Simulation summary

SiH₂Br₂(ads) → SiH₂Br(ads) + Br(ads) on clean Si-terminated ZrSi₂(021), axes c < a < b by RPBE//rev-vdW-DF2 (remark: the saddle is mainly another motion than the bond's breaking; the reactant is unbound in this method, so this means little) → reaction barrier measured from the adsorbed reactant 0.35 eV
amorphous mixed oxide of indium, gallium and zinc in the atomic proportions 2:3:1, O atom (bonded to 2 In and 2 Zn at 1.95 to 2.21 Å), no defects, quench #3 by r2SCAN with semicore states (remark: such values missed their lab check; a learned potential made the glass; the sign means little, as η is near 1) → C_Q (e²qQ/h) of ¹⁷O -1.91 MHz
Si substituting for Hf at the (110) twin boundary in monoclinic HfO2, substituting for Hf 1.8 Å from the boundary plane, charge 0, one solute atom per 1.15 nm² by r2SCAN meta-GGA (remark: not checked against measurements) → E_seg relative to a substitutional site in bulk HfO₂ (negative if bound) -0.38 eV
gaseous Ti(SiH3)(NMe2)3, name: tris(dimethylamido)(silyl)titanium by r2SCAN-D4//ωB97X-D3(BJ) (remark: not checked against measurements) → vertical IP 7.53 eV, adiabatic ionization energy (rearranged cation) 6.14 eV, adiabatic electron affinity E_ea 0.59 eV, E(neutral) − E(anion) at the anion's equilibrium geometry 1.11 eV
HfO2/SiO2 on Si0.75Ge0.25(001) strained to Si, Si atom (bonded to 1 P at 2.33 Å, 2 Si at 2.37 to 2.39 Å and 1 Ge at 2.41 Å; bonded to the added P; 4.5 Å into the Si0.75Ge0.25 from the Si0.75Ge0.25/SiO2 interface at the channel's upper face) at P on Si's site with added H (charge 0; 1.9 Å into the Si0.75Ge0.25 from the Si0.75Ge0.25/SiO2 interface at the channel's upper face) in a stack by HSE06 ΔSCF (remark: atoms' shifts narrowly missed their lab check; one small model of the interface; the alloy is an ordered stand-in; the frozen core made Si's shifts 12% too large in test molecules) → Si 2p binding energy shift with respect to the same atom without the defect 0.56 eV
amorphous mixed oxide of indium, gallium and zinc in the atomic proportions 1:3:2, interstitial H (charge 0; as H on metal; nearest metals Zn at 1.9 Å, In at 2.2 Å, Ga at 2.2 Å, Ga at 3.1 Å and Ga at 3.3 Å) by HSE06 hybrid DFT (remark: not checked against measurements; a learned potential made the glass; the structure isn't a minimum in HSE06) → energy of this form relative to the mean of the charge states either side, positive when it is never stable, counting only the hydride at -1 2.02 eV
an N vacancy near the interface of Si2N2O on Si(001), 0.2 Å into the Si from interface 1 by r2SCAN meta-GGA (remark: one site in one model; the defect moves or rebonds away from this site; the same calculation in HSE06 missed its lab check) → thermodynamic charge-state transition energy (+1/0) from the top of the silicon valence band 0.34 eV
bixbyite In2O3 (Ia-3), N on O's site next to a vacancy of In, charge +1, spin 1/2, on the In site with 6 O at a mean 2.19 Å, about C1 symmetry, nucleus: N with 2 O at 1.36 to 1.37 Å, part of the defect and with the most spin by r2SCAN on HSE06 geometries (remark: this charge is never the stable one; in a test radical the isotropic part was over 25% off the all-electron value) → isotropic ¹⁴N hfcc 67.2 MHz, ¹⁴N anisotropic hyperfine constant b (A∥ = a + 2b) 43.6 MHz
Co(tmeda)Cl2 adsorbed on Si-terminated CoSi2(111) precovered with 6.1 Co per nm², 1.49 nm² cell, tmeda: tetramethylethylenediamine by RPBE//rev-vdW-DF2 (remark: the same calculation in rev-vdW-DF2 missed its lab check on clean surfaces; an adsorbed state may be short-lived) → adsorption energy ΔE_ads (exothermic negative) -0.46 eV
amorphous mixed oxide of indium, gallium and zinc in the atomic proportions 10:1:1, In atom (bonded to 5 O; 3.70 Å from the defect) at an O vacancy (charge +2; the missing O was bonded to 4 In; nearest metals In at 2.1 Å, In at 2.2 Å, In at 2.5 Å, In at 2.6 Å and Zn at 3.4 Å) by HSE06 on r2SCAN geometries (remark: such values missed their lab check, which had only other elements; a learned potential made the glass) → ¹¹⁵In quadrupolar coupling constant C_Q 337 MHz
hexagonal gallium(III) nitride, Nb_Ga, charge 0, spin 1, about C3v symmetry, nucleus: N with 3 Ga at 1.93 to 1.94 Å and 1 Nb at 2.07 Å, 2.07 Å from the atom with the most spin, mean of 3 alike by HSE06 hybrid DFT → isotropic ¹⁴N hfcc -2.57 MHz, ¹⁴N anisotropic hyperfine constant b (A∥ = a + 2b) 0.66 MHz, ¹⁴N quadrupole coupling constant e²qQ/h -1.51 MHz, asymmetry parameter η 0.19, spin density integrated over the atom's Voronoi cell 0.062 electrons, site-projected net spin of s character (PAW sphere) -0.002 electrons
gaseous B(NH2)(NHtBu)2⁺, doublet, cation of: aminobis(tert-butylamino)borane by ωB97X-D3(BJ) → B partial atomic charge (Hirshfeld) 0.23 e, Hirshfeld charge of the amido ligand 0.00 e, least positive Hirshfeld charge on one tert-butylamido ligand 0.32 e, most positive Hirshfeld charge on one tert-butylamido ligand 0.46 e, B Hirshfeld spin population 0.00, Hirshfeld spin population on the NH2 ligand -0.02